DFT results

Crystal, Case, Method, Remark, Initial-state contribution to the defect-induced O 1s binding-energy shift of an atom 1.1 Å from the defect's center [eV], Initial-state contribution to the defect-induced O 1s binding-energy shift of an atom 2.0 Å from the defect's center [eV], Initial-state contribution to the defect-induced Ga 2p binding-energy shift of an atom 2.0 Å from the defect's center [eV], Initial-state contribution to the defect-induced In 3d binding-energy shift of an atom 2.2 Å from the defect's center [eV], Defect-induced initial-state O 1s binding-energy shift for one atom 2.4 Å from the defect center (lower-valued of 2 site types at that distance) [eV], "Initial-state ΔBE(O 1s) due to the defect (single atom, higher ΔBE of 2 site types 2.4 Å from defect center) [eV]"
amorphous SiO2 on amorphous InGaZnO4 (model 2), "Mg on Ga's site with added H (charge 0; 3.3 Å into the amorphous InGaZnO4 from the interface; nearest its centre are O at 1.1 Å, O at 2.0 Å and Ga at 2.0 Å) in a stack", PBEsol on HSE06 geometries, atoms' shifts narrowly missed their lab check; one small model of the interface, 1.35, -0.28, 0.37, 0.16, -0.59, 0.18